Simulation summary

We ran r2SCAN on an In atom (with a share of the trapped electrons; neighbours O at 2.06, 2.14 and 2.17 Å; nearest metal In at 2.84 Å; 1.57 Å from the defect) at an O vacancy holding one H (charge -1; as H on metal; the missing O was bonded to 2 In and 1 Zn; nearest metals In at 1.6 Å, In at 1.8 Å, Zn at 2.2 Å, Zn at 2.6 Å and In at 3.4 Å) in low-density amorphous structure of InGaZnO$_{4}$ at 5.24 grams per cubic centimetre (remark: a learned potential made the glass; metals trap two of the electrons, and in HSE06 such forms are almost never as stable as charge +1) and found that its gain ΔN$_{s}$ in sphere-integrated s-state occupation, referenced to the same atom in the defect-free system is 0.14.